DFT results

r2SCAN meta-GGA gives LaScSe₂ (R3m) a ρ × λ (worst axis) of 56.7 ×10⁻¹⁶ Ω m².